| Formula | Symmetry | System | Method | Remark | Formation energy [eV/atom] | measured |
|---|---|---|---|---|---|---|
| Nb2TaC3 | Amm2 | - | DFT (PBE) | - | -0.21 | - |
| Cd5SnO6 | P31m | - | MACE-MPA-0 (machine-learned potential) | - | -1.18 | - |
| NbTiO4 | Pmma | - | DFT (r2SCAN) | - | -2.95 | - |
| GeSiS4 | I-4 | - | DFT (PBE) | - | -0.48 | - |
| zinc silicon nitride | P3m1 | - | PET-OMat-S (machine-learned potential) | - | -0.52 | - |
| W3MoTe8 | Pm | - | vdW-DF-cx | - | -0.10 | - |
| InAgRb4H8 | Cmmm | - | PET-OMAD-S (machine-learned potential) | - | 0.01 | - |
| zinc germanium dinitride | R3m | - | DFT (LDA) | doubtful: it includes the strain energy of another functional's geometry | -0.31 | - |
| MoP | P63/mmc | - | DFT (PBE) | - | -0.63 | - |
| orthorhombic LaYO3 | Pnma | started as Pnma | DFT (PBEsol) | doubtful: it includes the strain energy of another functional's geometry | -3.55 | - |
| GaIn3Y2N6 | Cm | - | vdW-DF-cx | doubtful: it includes the strain energy of another functional's geometry | -0.60 | - |
| HgInNaSc | P4/nmm | - | PET-OMat-S (machine-learned potential) | - | -0.25 | - |
| Ti4CaSrSn2O12 | I4/mmm | - | DFT (LDA) | - | -3.02 | - |
| Co2RhAl | Pmmm | - | DFT (PBEsol) | - | -0.20 | - |
| Cd5S2Se2Te | I-4m2 | - | DFT (PBE) | - | -0.58 | - |
| rock-salt lanthanum mononitride | - | - | DFT (r2SCAN) | - | -1.59 | formation enthalpy = -303 kJ/mol (298 K) |
| CoPt2Ni2 | Imm2 | - | PET-OMat-S (machine-learned potential) | - | -0.04 | - |
| InCuAgPt | Pmmm | - | LAK | doubtful: it includes the strain energy of another functional's geometry | -0.13 | - |
| TiHfN2 | P-6m2 | - | DFT (PBEsol) | - | -1.85 | - |
| MoVTa2S8 | Pmm2 | - | DFT (LDA) | - | -1.20 | - |
| Ru3Al4 | Cm | - | MACE-MPA-0 (machine-learned potential) | - | -0.44 | - |
| zinc-blende SnC | F-43m | - | DFT (LDA) | - | 0.78 | - |
| AlPO4 | I-4 | - | MACE-MPA-0 (machine-learned potential) | - | -2.84 | AlPO4 (berlinite, P3121): formation enthalpy = -1733.4 kJ/mol (298.15 K) |
| gallium monosulfide | - | isolated sheet | PBE+D3(BJ) | - | -0.71 | - |
| SrAlSiH | P3m1 | - | DFT (PBEsol) | - | -0.47 | - |
| In2GaP2As | I-4m2 | - | DFT (PBEsol) | - | -0.23 | - |
| VWP2Cl2 | P-6m2 | - | PET-OMat-S (machine-learned potential) | doubtful: it includes the strain energy of another functional's geometry | -0.05 | - |
| InSbSe3 | - | sheet | RPBE | - | -0.34 | - |
| MgLiSn | F-43m | - | PW91 | - | -0.12 | - |
| Al2AsSb | P-4m2 | - | SevenNet-l3i5 (machine-learned potential) | - | -0.30 | - |
| Ta5TiC6 | P-3m1 | - | revTPSS | doubtful: it includes the strain energy of another functional's geometry | -0.79 | - |
| PbSi2C2Sn | P3m1 | - | PW91+SOC | doubtful: it includes the strain energy of another functional's geometry | 0.09 | - |